fluorinated bixbyite In$_{2}$O$_{3}$(111) with 3.4 F/nm², reaction In* + 3 F* + 2 CH3OH(g) → In vacancy + InF(OCH3)2(g) + 2 HF(g) at a top In atom (originally bonded to 3 O and 3 F), lateral cell area of 1.78 nm²; ωB97M-V//r²SCAN+rVV10 (remark: r2SCAN+rVV10 missed its lab check on which materials etch); energy of the overall reaction per atom removed: 7.32 eV